DFT results

Formula; Case; Theory; Remark; Result
amorphous Si3N4 functionalized with NH2 (4.3/nm²) and NH (4.3/nm²); "etch step (*N)Si(OH)3 + H2O(g) + H2O(g) → *NH + H2O(g) + Si(OH)4(g) (H2O breaking the last Si-N back bond, with a second H2O as the proton's relay; once the site has reacted with 2 H2O), initial coordination shell of the reacting Si: 3 O at 1.62, 1.64 and 1.64 Å plus 1 N at 1.75 Å, scissile bond 1.75 Å, supercell area 1.16 nm²"; HSE06-D3(BJ)//r²SCAN+rVV10; "one patch of a glass that a learned potential made; one site of one small amorphous model; the surface is metastable, as it has a lower form"; "calculated energy gap E_g of the thin slab with its surface states prior to the reaction 4.82 eV; highest occupied level of the slab relative to the vacuum level before reaction -5.97 eV; lowest unoccupied level of the slab relative to the vacuum level before reaction -1.15 eV"
Br-terminated Ge(100)-(2×1) (one Br per dimer atom); etch step (*Ge)2(*GeBr)GeBr + MeOH(g) → (*Ge)2(*GeBr)Ge(OCH3) + HBr(g) (MeOH replacing Br), simulation cell of 1.28 nm²; HSE06-D3(BJ)//r²SCAN+rVV10; its k-points omit Γ, so the gap may be too wide; "calculated energy gap E_g of the thin slab with its surface states prior to the reaction 1.63 eV; highest occupied level of the slab relative to the vacuum level before reaction -6.29 eV; lowest unoccupied level of the slab relative to the vacuum level before reaction -4.66 eV; calculated thin-slab E_gap incl. surface states after reaction and desorption of any volatile product 1.65 eV; highest occupied energy level of the slab relative to vacuum after the reaction step and removal of any gaseous product -6.13 eV; E_LUMO − E_vac of the slab (after the step, any gaseous product desorbed) -4.48 eV"
low-cristobalite SiO2(101) carrying 4.9 single (Q³) SiOH groups per 100 Å²; "reaction In-O-H* + SiH3(NiPr2) → In-O-SiH3* + HNiPr2 (next cycle's ligand exchange; following O-H* + InMe3 → O-InMe2* + CH4 and then O-InMe2* + H2O → O-InMe(OH)* + CH4 and then O-InMe(OH)* + H2O → O-In(OH)2* + CH4; the grafted In is bonded to one O and one OH of the surface), in-plane supercell area of 1.63 nm²"; HSE06-D3(BJ)//r²SCAN+rVV10; the starting surface has a lower form; "calculated initial band gap E_g of the thin slab with its surface states 6.17 eV; highest occupied level of the slab relative to the vacuum level before the reaction -8.52 eV; slab LUMO energy relative to vacuum before the reaction step -2.35 eV; calculated thin-slab band gap including surface states at the transition state 5.34 eV"
H-terminated Si(100)-(2×1) (one H per dimer atom); "etch step (*Si)2(*SiH)SnH + H2O2(g) → (*Si)2SnH(OH) + *SiH(OH) (H2O2 breaking the Sn-Si dimer bond; Sn in place of the reacting Si atom), simulation cell of 1.18 nm²"; r²SCAN+rVV10; its k-points omit Γ, so the gap may be too wide; "calculated energy gap E_g of the thin slab with its surface states prior to the reaction 1.66 eV; calculated band gap of the thin slab at the transition state, including surface states 0.45 eV; calculated bandgap of the thin slab with surface states in the adsorbed-product configuration 1.68 eV"